We ran r2SCAN-D4/SMD//B3LYP-D4 on Si-N bond breaking by aqueous NH4⁺/HF2⁻ etchant in the Si nitride model cluster Si(NHSiH3)2(NH2)-NH2 (3 further explicit waters, etchant at 1 mol/L, its parts already together, associative path) (remark: this method missed its lab check; the change with temperature is unreliable; ωB97M-V's Si-N barriers are far below those from measured etch rates) and found that its log10(k_Eyring/s⁻¹) per bond at 80 °C with 1 mol/L pre-associated etchant is 8.6.
We ran LC-ωPBE-D3(BJ)/SMD//B3LYP-D4 on Si–O bond cleavage in Si(OSiH3)(OH)2-OSiH3 (a cluster model of SiO2) by HF2⁻ in aqueous solution (no further explicit waters, etchant at 1 mol/L, associative path) (remark: this method missed its lab check; the change with temperature is unreliable; with so few waters the barrier may be far off) and found that its log10 k (Eyring, per bond, k in s⁻¹, 80 °C, 1 M etchant) is 5.5.